La2PdGa in Amm2
functional: SevenNet-l3i5 (machine-learned potential)
remark: doubtful: it relaxed to a cell whose proportions differ from the given one's by over 8%
enthalpy of formation: -0.7 eV per atom

Re3N in P-6m2
functional: r²SCAN+SOC
enthalpy of formation: -0.1 eV per atom

RhRu in Pm-3m
functional: MACE-MPA-0 (machine-learned potential)
enthalpy of formation: 0.5 eV per atom

double perovskite NaLa2TaO6
functional: PBEsol
enthalpy of formation: -3.1 eV per atom